crystal  symmetry  functional  B$_0$ [GPa]
Co2NaAs2  I4/mmm  r²SCAN  54